{"formula": "GeSb2Se2Te2", "case": "ultrathin sheet", "xc": "PBE", "remark": "doubtful", "E_vac − E_VBM [eV]": 5.79}
{"formula": "Ge(001) surface", "sg": "P4_32_12, no. 96", "case": "8.8 Å film with H-terminated surfaces", "xc": "HSE06@PBE", "E_vac − E_VBM [eV]": 5.47}
{"formula": "ZrSiO4(100) surface", "sg": "I-4m2, no. 119", "case": "3.7 Å slab", "xc": "PBEsol", "E_vac − E_VBM [eV]": 7.37}
{"formula": "AlGaInP3(010) surface", "sg": "Cm, no. 8", "case": "6.0 Å slab", "xc": "revPBE+D3(BJ)", "E_vac − E_VBM [eV]": 5.50}
{"formula": "AuYS2", "sg": "P3m1", "case": "(11-20) surface, 8.8 Å film", "xc": "revPBE", "E_vac − E_VBM [eV]": 4.12}
{"formula": "ordered In0.5Ga0.5Sb(11-20) surface", "sg": "P3m1, no. 156", "case": "8.9 Å slab", "xc": "HSE06", "E_vac − E_VBM [eV]": 5.11}
{"formula": "AlInO3(11-20) surface", "sg": "R3c, no. 161", "case": "10.3 Å slab", "xc": "rev-vdW-DF2", "E_vac − E_VBM [eV]": 6.86}
{"formula": "CrCl3", "case": "ultrathin sheet", "xc": "revPBE", "E_vac − E_VBM [eV]": 6.67}
{"formula": "ordered InTe0.5Se0.5", "sg": "P6_3mc, no. 186", "case": "ultrathin sheet, N = 2 layers", "xc": "r2SCAN+D3(BJ)", "remark": "doubtful", "E_vac − E_VBM [eV]": 5.33}
{"formula": "Ga3PAs2(010) surface", "sg": "Imm2, no. 44", "case": "6.0 Å slab", "xc": "LDA", "E_vac − E_VBM [eV]": 5.38}
{"formula": "wurtzite GaAs", "sg": "P63mc", "case": "(11-20) surface, 12.0 Å film", "measured": "GaAs (F-43m): ionisation energy 5.4 eV (clean surface prepared in UHV, approximate)", "xc": "HSE06@PBE", "E_vac − E_VBM [eV]": 5.36}
{"formula": "TaScO4(010) surface", "sg": "C2/c, no. 15", "case": "10.8 Å slab", "xc": "r2SCAN", "E_vac − E_VBM [eV]": 6.82}